Computed values

Q: What does HSE06 hybrid DFT give for Au2CaSi2 (I4/mmm, No. 139)?
A: The lowest zone-centre optic mode frequency (negative when imaginary) is 46.43 cm^-1.

Q: What does r2SCAN meta-GGA give for Bi2In4PSb (I-4, No. 82)?
A: The lowest zone-centre optic mode frequency (negative when imaginary) is 32.83 cm^-1.